| Compound | Space group | System | Method | Remark | Result |
|---|---|---|---|---|---|
| α-quartz SiO2 | P3221 | interstitial S, in the lowest form on its migration path | HSE06 hybrid DFT | a rival form or path lies close; not checked against measurements | lowest principal value of the force dipole tensor at defect charge q = -2, Fermi level at the top of the valence band (positive when it dilates the crystal) 2.5 eV; intermediate principal component of the defect elastic dipole in charge state -2, Fermi energy at the valence-band maximum, positive for a defect that expands the host 7.0 eV; P$_{max}$(q = -2, E$_F$ = E$_{VBM}$), largest eigenvalue of the elastic dipole tensor (positive = expansion) 10.1 eV |
| fluorinated anatase TiO2(101), with 10.3 F per nm² | - | ligand transfer F* + TiCl4 → Cl* + TiFCl3, which hands Cl to a top Ti atom (originally bonded to 4 O and 2 F), 1.16 nm² cell | HSE06-D3(BJ)//r2SCAN+rVV10 | not checked against measurements | adsorption energy before reaction (negative if bound) -0.55 eV; energy change of reaction, separated reactants to products after desorption -0.05 eV; ΔE$_{rxn}$ (separated reactants → adsorbed products, before desorption) -0.56 eV; reaction energy of the product desorption step 0.51 eV |
| beta-Si$_3$N$_4$ | - | $\mathrm{v_{N}}$–$\mathrm{H_{i}}$ complex, q = -3, S = 1/2, 3-fold coordinated N site with a mean Si–N distance of 1.74 Å, approximate Cs symmetry | DD-PBE0 on HSE06 geometries | - | sum of H atomic spin populations 0.01 electrons; sum of N atomic spin populations 0.30 electrons; sum of Si atomic spin populations 0.68 electrons |
| gaseous RhCl2Br | - | name: bromodichlororhodium | ωB97M-V without VV10//ωB97X-D3(BJ) | a ground state's spin is unsure | permanent dipole moment 2.20 D |
| gas-phase dissociation TaF5(NMe3)⁺ (in loosely held pieces) → TaF4(NMe3)⁺ + F | - | - | ωB97M-V//ωB97X-D3(BJ) | not checked against measurements | dissociation energy at 0 K 3.48 eV |
| bare amorphous HfO2 | - | etch step HBr(g) → Br (on 1 Hf) + H (on 1 O) (HBr splitting its H-Br bond, starting over Hf and O), 1.19 nm² cell | r2SCAN+rVV10 | not checked against measurements; no saddle was found; one patch of a glass that a learned potential made; the barrier from the intact adsorbed state is unknown | forward activation energy, relative to the initial state (IS) 0.00 eV |
| C | Fd$\bar{3}$m | under uniaxial tension along [210], all other stress components relaxed | DFT (PBEsol) | past the first instability in r2SCAN | true stress at 20% elongation 126.7 GPa; true stress at 22.5% elongation 129.7 GPa; true stress at 25% elongation 130.1 GPa; true stress at 27.5% elongation 128.0 GPa; true stress at 30% elongation 123.6 GPa |
| Br$_2$ on the bare molybdenum (110) surface | - | coverage 0.89 per nm², reacted: split into 2 × Br (on Mo), 1 Br-Br bond opened | RPBE | the same calculation in r2SCAN+rVV10 missed its lab check | reactive adsorption energy relative to the gas-phase molecule (negative = exothermic) -4.71 eV |
| zinc-blende GeSi | - | $\mathrm{P_{Ge}}$ center, ordered structure, +1 charge state, defect concentration 1×10²⁰ cm⁻³, electron-phonon scattering neglected | HSE06 (partly with r2SCAN force constants) + T-matrix and Boltzmann transport | the same calculation in r2SCAN missed its lab check on dopants that give free carriers; the real, disordered material conducts heat much less well | mean inverse phonon lifetime at 0.5 THz from defect-induced force-constant changes alone 0.00035 ns⁻¹; mean inverse phonon lifetime at 1 THz from defect-induced force-constant changes alone 0.0054 ns⁻¹; mean inverse phonon lifetime at 1.5 THz from defect-induced force-constant changes alone 0.030 ns⁻¹; mean inverse phonon lifetime at 2 THz from defect-induced force-constant changes alone 0.15 ns⁻¹; mean inverse phonon lifetime at 3 THz from defect-induced force-constant changes alone 6.0 ns⁻¹; mean inverse phonon lifetime at 4 THz from defect-induced force-constant changes alone 11 ns⁻¹ |
| θ-TaN | P$\bar{6}$m2 | $\mathrm{Si_{Ta}}$–$\mathrm{v_{Ta}}$ complex, lowest-energy structure on the migration pathway | r2SCAN meta-GGA | not checked against measurements | lowest principal value of the force dipole tensor (positive when it dilates the crystal) -13.1 eV; P$_2$, elastic dipole tensor eigenvalue with P$_1$ ≤ P$_2$ ≤ P$_3$ (positive for expansion) -8.9 eV; maximum eigenvalue of the elastic dipole tensor P$_{ij}$ (positive = expansive) -8.9 eV |
| diamond-cubic Ge | Fd-3m | Mo on Ge's site, net spin 2 μB at charge 0 and 1 μB at charge -1 | HSE06 hybrid DFT | the spin is unsure; such energies were too low in their lab check | vertical optical ionization energy, electron to the conduction band, initial charge state -1 0.14 eV; vertical emission energy for radiative capture of a hole by the defect in charge state -1 0.65 eV; E$_{abs}$ for hole photoemission to the valence band from q = 0 (vertical) 0.78 eV |
| CH$_2$OH* → CH$_2$* + OH* on Al-terminated Al$_3$Ta(110) | - | - | r2SCAN+rVV10//rev-vdW-DF2 | the same calculation in rev-vdW-DF2 missed its lab check | activation energy from the adsorbed reactant 0.78 eV |
| the reaction cyclo[CH(O)CHCH2CHCHCH]* + O* → cyclo[CCH(O)CHCH2CHCH]* + OH* on Ir(211) | - | - | rev-vdW-DF2 | - | TS C···H distance (bond cleavage) 1.48 Å; length of the forming H-O bond in the transition state 1.14 Å; TS imaginary mode frequency with a frozen slab (absolute value) 1059 cm⁻¹; total net Bader charge of the adsorbed species in the TS geometry -1.07 e; change in forward activation energy on including zero-point energy -0.16 eV |
| the reaction cyclo[C(CH2)CCHCHCH]* → cyclo[C(CH)CCHCHCH]* + H* on Pt(111) | - | - | harmonic transition-state theory on r2SCAN+rVV10//rev-vdW-DF2 | the same calculation in rev-vdW-DF2 missed its lab check on barriers | base-10 logarithm of the forward reaction rate constant in s⁻¹ at 200 °C 4.3; base-10 logarithm of the forward reaction rate constant in s⁻¹ at 300 °C 5.9; base-10 logarithm of the forward reaction rate constant in s⁻¹ at 400 °C 7.1; log10 of the reverse rate coefficient in s⁻¹ per surface site at 300 °C, for unit coverages of the reacting species 6.5 |
| gaseous Sc(OH)2⁻ | - | singlet, anion of: dihydroxoscandium | ωB97M-V//ωB97X-D3(BJ) | - | electronic energy difference (triplet minus singlet) 0.71 eV |
| bare TiN(100) surface | - | (3-aminopropyl)triethoxysilane adsorbed, 1.16 nm² of surface per supercell | optB88-vdW//r2SCAN+rVV10 | not checked against measurements; crowded by its periodic images | molecular ΔE$_{ads}$ (negative for binding) -2.80 eV |
| amorphous InGaZnO4 (cooled at 3 K/ps) | - | Ga atom (neighbours O at 1.84, 1.86, 1.86 and 1.88 Å; nearest metal Zn at 2.96 Å; 2.57 Å from the defect) at interstitial H (charge 0; as H on metal; nearest metals Zn at 1.7 Å, In at 2.4 Å, Ga at 2.5 Å, Ga at 2.6 Å and In at 3.0 Å) | LAK on r2SCAN geometries | a learned potential made the glass; this form is never the stable one in HSE06 | N$_s$↑ − N$_s$↓ in the atom's PAW sphere -0.002 electrons; on-site p spin magnetisation within the PAW radius -0.003 electrons; l = 2 spin population in the atom's PAW augmentation sphere 0.000 electrons |
| cubic BN | - | $\mathrm{Cl_{N}}$ center, charge state +2, free-carrier scattering neglected | HSE06 (partly with r2SCAN force constants) + T-matrix and Boltzmann transport | the same calculation in r2SCAN missed its lab check on dopants that give free carriers; the defect's scattering is probably a little low; from a small supercell, whose images affect the defect strongly | lattice thermal conductivity (LTC) with 1 × 10^17 defects/cm^3 at room temperature 903 W m⁻¹ K⁻¹; κ$_{ph}$ (T = 300 K, n$_{def}$ = 1 × 10¹⁸ cm⁻³) 887 W m⁻¹ K⁻¹; lattice thermal conductivity at room temperature for a defect concentration of 1 × 10¹⁹ cm⁻³ 777 W m⁻¹ K⁻¹; lattice thermal conductivity (LTC) with 1 × 10^20 defects/cm^3 at room temperature 475 W m⁻¹ K⁻¹; lattice thermal conductivity at room temperature for a defect concentration of 1 × 10²¹ cm⁻³ 207 W m⁻¹ K⁻¹ |
| N$_2$O adsorbed on the hydroxylated bixbyite Y$_2$O$_3$ (111) surface (3.1 bridging OH nm⁻²) | - | intact molecule, surface coverage 0.52 nm^-2 | HSE06-D3//r2SCAN+rVV10 | not checked against measurements | E$_{ad}$ (negative values indicate attraction to the surface) -0.35 eV |
| hydroxylated α-Al2O3(0001), with 15.3 bridging OH per nm² | - | reaction O-H* + O-SiMe2(NMe2)* → (O)2SiMe2* + HNMe2 (later ligand exchange; following O-H* + SiMe2(NMe2)2 → O-SiMe2(NMe2)* + HNMe2; the grafted Si is bonded to one O of the surface), 1.37 nm² cell | RPBE//r2SCAN+rVV10 | not checked against measurements | reaction energy including product desorption -0.42 eV; ΔE(ads. products), pre-desorption reaction energy -0.18 eV; E$_{des}$ (product) -0.24 eV |
| F in place of O at the 180° domain wall on (11-20) in R3c LiNbO3 | - | the Y wall, charge +1, defect at (0.625, 0.875, 0.25) of the non-polar parent's rhombohedral cell, one defect per 82 Å² of wall | LDA on r2SCAN+rVV10 geometries | not checked against measurements; uncorrected for its images' field, which can attract the wall | defect-to-DW binding energy (positive means attraction) 0.179 eV; abs(ΔE) between the two domains 0.010 eV |
| gaseous CCl3Br | - | name: bromotrichloromethane | CCSD(T)//ωB97X-D3(BJ) | - | vertical ionisation energy (VIE) 10.93 eV |
| TiSi$_2$ | Fddd | $\mathrm{B_{Si}}$ center, a < b < c | r2SCAN + defect scattering theory | not checked against measurements; another form has nearly the same energy | orientationally averaged specific residual resistivity (dilute limit) 1.39 μΩ cm per at.%; a-axis residual resistivity per atomic percent in the dilute limit 1.29 μΩ cm per at.%; b-axis residual resistivity per atomic percent in the dilute limit 1.32 μΩ cm per at.%; c-axis residual resistivity per atomic percent in the dilute limit 1.56 μΩ cm per at.% |
| polar orthorhombic (Pca21) HfO2 with Al on 12.5% of the cation sites and compensating vacancies on 3.12% of the O sites | - | (111) film at 0% biaxial strain, one quasi-random Hf28Al4O62 cell | DFT (PBEsol) | not checked against measurements; a more distorted form of the stress-free polar phase is lower | computed bandgap energy (counting any defect levels) 3.86 eV |
| amorphous organosilicate dielectric (SiCOH) averaging 0.67 methyl groups per silicon atom (simulated as Si$_{27}$C$_{18}$O$_{45}$H$_{54}$) | - | reaction Si-CH3 + H2 → Si-H + CH4 of one molecule with one Si-CH3 bond, one bond chosen for a low TS, 1.84 Å long, coordination 3 O + 1 C at the attacked Si and 3 H + 1 Si at the leaving C, angles to the bond at that C 110°, 111°, 112° | r2SCAN on r2SCAN+rVV10 geometries | barely checked against measurements; the glass is a bond-switching model; other bonds change too; probably about 0.2 eV too low, to judge by coupled cluster on molecules | E$_{TS}$ (vs. free gas + empty glass) 2.97 eV; E$_a$ (from the molecule's lowest state next to the bond) 3.00 eV |
| Hf$_{0.5}$Zr$_{0.5}$O$_2$ in the tetragonal P42/nmc structure with Gd replacing 12.5% of the cations, charge-balanced by vacancies on 3.12% of the O sites | - | zero stress, one Hf$_{14}$Zr$_{14}$Gd$_4$O$_{62}$ special quasirandom structure (SQS) | DFT-LDA | not checked against measurements; the tetragonal cell is distorted, and is tetragonal only on average; nearer to cubic than to tetragonal | smallest pseudocubic lattice constant 5.074 Å; intermediate pseudocubic lattice constant 5.082 Å; length of the longest pseudocubic cell edge 5.085 Å |
| amorphous Ga$_2$O$_3$ | - | Ga atom (neighbours O at 1.86, 1.89, 1.89, 1.94 and 2.03 Å; nearest metal Ga at 2.66 Å; 3.52 Å from the defect) at an O vacancy (charge +1; the missing O was bonded to 2 Ga; nearest metals Ga at 1.7 Å, Ga at 1.9 Å, Ga at 3.0 Å, Ga at 3.5 Å and Ga at 3.6 Å) | LAK on r2SCAN geometries | not checked against measurements; a learned potential made the glass; the isotropic part lacks core polarization; this form is never the stable one in HSE06 | Ga-69 isotropic HFCC -13.0 MHz; smallest-magnitude principal component of the ⁶⁹Ga HFC tensor -12.5 MHz; intermediate-magnitude principal value of the ⁶⁹Ga hyperfine tensor -12.8 MHz; ⁶⁹Ga hyperfine principal value (largest in magnitude) -13.6 MHz |
| wurtzite Al$_{0.75}$Sc$_{0.25}$N co-doped with Mg (8.33% of cation sites) and Ti (8.33% of cation sites) | - | zero stress, one Al$_{28}$Sc$_{12}$Ti$_4$Mg$_4$N$_{48}$ special quasirandom structure (SQS) | r2SCAN meta-GGA | - | ε$_⊥$(0) relative to c at fixed strain 9.80; static dielectric tensor component ε$_{33}$ at fixed strain 13.83 |
| a-La$_2$O$_3$ | - | one H2O molecule, most favorable site in one cell, center to nearest glass atom 2.45 Å before insertion, shortest contact after insertion 1.51 Å for H–O | r2SCAN+rVV10 | not checked against measurements; a learned potential made the glass; bonds of the glass change; for the intact gas, which may also react with the glass; the energy may include a settling of the glass | solution energy (relative to the free gas, negative if bound) -0.95 eV; change in zero-point energy on dissolution 0.09 eV |
| asymmetric 22.6° grain boundary (13 -11 3)/(7 13 -9) (Σ13) in fcc Rh | - | - | LAK + Landauer transport | the same calculation in r2SCAN missed its lab check | specific resistance 0.384 fΩ m²; mean reflection coefficient for electrons arriving from the (13 $\bar{1}$1 3) grain 47.4 %; mean reflection coefficient for electrons arriving from the (7 13 $\bar{9}$) grain 46.5 %; ballistic Landauer conductance per unit area 1.222 ×10¹⁵ S/m² |
| single gas-phase pair of neutral Sc and In atoms | - | lowest-energy spin-unrestricted solution found | scalar-relativistic LDA | unlike r2SCAN's | excess of α over β electrons at an interatomic distance of 0.35 Å 0.00; excess of α over β electrons at an interatomic distance of 0.6 Å 2; excess of α over β electrons at an interatomic distance of 1.3 Å 2; excess of α over β electrons at an interatomic distance of 1.4 Å 2; excess of α over β electrons at an interatomic distance of 1.5 Å 0.00; excess of α over β electrons at an interatomic distance of 1.6 Å 0.00 |
| aqueous cleavage of the Si-O bond of Si(CH3)2-O in the ring Si(CH3)2O(SiH2O)2 (a cluster model of a low-k organosilicate) by HF | - | 3 extra explicit H2O, [etchant] = 1 M, associative pathway | PBE0-D3(BJ)/SMD//B3LYP-D4 | this method missed its lab check | Gibbs energy of activation at 25 °C taken as the largest increase from the reactants or any preceding minimum 92.1 kJ/mol; log10 of the reaction rate per bond in 1/s from the Eyring equation at 25 °C with 1 M etchant -3.3 |